DFT results

We ran r2SCAN meta-GGA on Be3HgTe3S [R3m] and found that its hole mass (harmonic mean over directions) is 0.297 m_e, its shear modulus (Hill average) is 30.60 GPa, its Young's modulus (Hill average) is 78.16 GPa, its energy of mixing from Be3HgTe4 and Be3HgS4 in the P-43m structure is 54.17 meV/atom, its Poisson's ratio (Hill average) is 0.277 and its longitudinal speed of sound in a polycrystal is 4.165 km/s.
When a (110) film of TaNiGa (~12 Å thick, outermost Ga replaced by Sn) is calculated with HSE06 hybrid DFT, the theoretical band gap is 0.0 eV.
When FePt3Ni3 [R3m] is calculated with EAM (force field), the volume is 13 Å³ per atom.
We ran Stillinger-Weber (force field) on Cd4HgSTe4 [R3m] and found that its shear modulus (Hill average) is 21.03 GPa, its Young's modulus (Hill average) is 54.71 GPa, its elastic constant C11 is 76.08 GPa, its elastic constant C12 is 31.89 GPa, its elastic constant C13 is 29.18 GPa and its elastic constant C33 is 79.78 GPa.